Simulation summary

ordered In0.5Ga0.5 (Pm-3m), neutral In(Ga), 32-atom cell, Ga-rich growth conditions
functional: PET-OMAD-S (machine-learned potential)
defect formation energy: -0.1 eV

ordered Sn1.5Si1.5N4 (Pm), neutral Si(Sn) (site 2 of 3), vs. pure elements, 28 atoms/cell
functional: PET-OMat-S (machine-learned potential)
defect formation energy: -3.8 eV

ordered CdS0.875Se0.125 (Cmmm), neutral V(Cd) (site 4 of 4), vs. pure elements, 32 atoms/cell
functional: DFT-r2SCAN
defect formation energy: 3.2 eV

WMo3S8 (Pmm2), neutral Mo interstitial, 24-atom cell, from the pure elements
functional: optB88-vdW
remark: doubtful: it includes the strain energy of another functional's geometry
defect formation energy: 2.6 eV

Al3GaSb2As2 (Amm2), neutral Sb(Al) (site 2 of 2), vs. pure elements, 32 atoms/cell
functional: PET-OMat-S (machine-learned potential)
defect formation energy: 1.8 eV

Au, neutral H(i), vs. pure elements, 27 atoms/cell
functional: SevenNet-0 (machine-learned potential)
defect formation energy: 0.7 eV

Ge5Si (Cm), neutral V(Ge) (next to 2 Ge and 2 Si), 30-atom cell, Si-rich growth conditions
functional: PET-MAD-S 1.6 (machine-learned potential)
defect formation energy: 3.1 eV

In2Sc2YN5 (C2/m), neutral V(N) (next to 3 In, 1 Sc and 2 Y), vs. pure elements, 30 atoms/cell
functional: DFT-PBE
remark: doubtful: it includes the strain energy of another functional's geometry
defect formation energy: 2.5 eV

BiNbLi2O6 (R3), neutral Bi(i), vs. pure elements, 40 atoms/cell
functional: DFT-PBE
defect formation energy: -2.8 eV

T2-Al2MgC2 (P-3m1), neutral Mg(Al), vs. pure elements, 30 atoms/cell
functional: DFT-PBE
remark: doubtful: it includes the strain energy of another functional's geometry
defect formation energy: 2.1 eV

InGaN2 (P3m1), neutral N vacancy (site 1 of 6), 36-atom cell, from the pure elements
functional: PET-OMat-S (machine-learned potential)
defect formation energy: 2.1 eV

W5Ge3 (P6_3/mcm), neutral V(Ge), 32-atom cell, Ge-rich growth conditions
functional: DFT-PBEsol
defect formation energy: 1.2 eV